First-principles data

Q: What does HSE give for tetragonal K₄NiO₄ in I-4?
A: The calculated E_g^dir is 2.89 eV and the density is 2.70 g/cm^3.